First-principles data

Compound	Case	Theory	Remark	Result
cleavage of the Hf–O bond by aqueous OH⁻ in the Hf(OH)3-OHf(OH)3 cluster model of HfO2	6 further explicit waters, etchant at 1 mol/L, hydrolysis	ωB97M-V/C-PCM//B3LYP-D4	this method missed its lab check; the change with temperature is unreliable; the metal has fewer neighbors than in many solids, so may react far more easily than its film; the metal may hold too few waters; ωB97M-V's barriers on metals are below measured ones; forms with a further bridge, which can be much lower, were left out	log10 of the Eyring rate constant per bond (s⁻¹) at 80 °C and 1 M etchant 6.6
N(CH3)4⁺-assisted Si–Ge cleavage by aqueous OH⁻ in the Si(GeH3)3-GeH3 model of SiGe	3 further explicit waters, etchant at 1 mol/L, its parts already together, associative path	r2SCAN-D4/SMD//B3LYP-D4	this method missed its lab check; the change with temperature is unreliable; ωB97M-V's barriers for Ge and SiGe are far above those from measured etch rates	log10 k (Eyring, per bond, k in s⁻¹, 80 °C, 1 M preassociated etchant) 2.6
hydrolysis of Si(C2H5)(CH3)2-OSiH3 at the Si-O bond by H2O in water (cluster model of a silylated oxide or low-k film)	3 further explicit waters, in pure water, direct path with no adduct	r2SCAN-D4/SMD//B3LYP-D4	this method missed its lab check; the change with temperature is unreliable	base-10 logarithm of the per-bond Eyring rate (s⁻¹) in neat water at 80 °C -7.9; base-10 logarithm of the per-bond Eyring rate (s⁻¹) in neat water at 160 °C -5.4
aqueous-phase H3O⁺-promoted hydrolysis of the Si–O linkage in Si(OH)3-OH	4 further explicit waters, etchant at 1 mol/L, associative path	LC-ωPBE-D3(BJ)/SMD//B3LYP-D4	this method missed its lab check; the change with temperature is unreliable; probably too high, as the hydronium must stay beside the bond	log10 of the Eyring rate constant per bond (s⁻¹) at 80 °C and 1 M etchant 0.8; log10 of the Eyring rate constant per bond (s⁻¹) at 160 °C and 1 M etchant 1.0
Si-O bond cleavage in Si(OH)3-OH by HF in aqueous solution	6 further explicit waters, etchant at 1 mol/L, associative path	PBE0-D3(BJ)/SMD//B3LYP-D4	this method missed its lab check; the change with temperature is unreliable	log10 of the Eyring rate constant per bond (s⁻¹) at 80 °C and 1 M etchant 2.6
Ga–N bond cleavage in Ga(OH)F(H2O)-NHGa(OH)2(H2O) (a cluster model of GaN) by HCl in aqueous solution	3 further explicit waters, etchant at 1 mol/L, its parts already together, a path on which the metal first binds the new group	r2SCAN-D4/SMD//B3LYP-D4	this method missed its lab check; the change with temperature is unreliable; the metal has fewer neighbors than in many solids, so may react far more easily than its film; the metal may hold too few waters; ωB97M-V's barriers on metals are below measured ones; forms with a further bridge, which can be much lower, were left out	log10 k (Eyring, per bond, k in s⁻¹, 80 °C, 1 M preassociated etchant) 4.7
Si-O bond breaking by the HF/H3O⁺ pair in the water-solvated Si(CH3)2(OH)-OSiH3 cluster model of a low-dielectric-constant organosilicate	3 further explicit waters, etchant at 1 mol/L, its parts already together, direct path with no adduct	ωB97M-V/C-PCM//B3LYP-D4	this method missed its lab check; the change with temperature is unreliable	log10 k (Eyring, per bond, k in s⁻¹, 80 °C, 1 M preassociated etchant) -0.4
the aqueous cleavage of the Ga-O bond of GaF2(H2O)-OGa(OH)2(H2O) (a cluster model of Ga2O3) by HCl	3 further explicit waters, etchant at 1 mol/L, its parts already together, a path on which the metal first binds the new group	LC-ωPBE-D3(BJ)/SMD//B3LYP-D4	this method missed its lab check; the change with temperature is unreliable; the metal has fewer neighbors than in many solids, so may react far more easily than its film; the metal may hold too few waters; ωB97M-V's barriers on metals are below measured ones; forms with a further bridge, which can be much lower, were left out	log10 k (Eyring, per bond, k in s⁻¹, 80 °C, 1 M preassociated etchant) 7.9